With r²SCAN+U shifted to the HSE06 gap, we obtain for V4OF11 (P1) a refractive index at 589 nm in a direction 43° from the b axis of 1.67, a n (λ = 589 nm, E at 13° to c) of 1.71 and a principal refractive index at 589 nm (44° from a) of 2.02.
With r²SCAN shifted to the HSE06 gap + spin-orbit coupling, we obtain for KPb2SbCl8 (P2/m) a n (λ = 589 nm, E at 36° to c) of 2.14, a refractive index along the b axis at 589 nm of 2.14 and a principal refractive index at 589 nm (37° from a) of 2.22.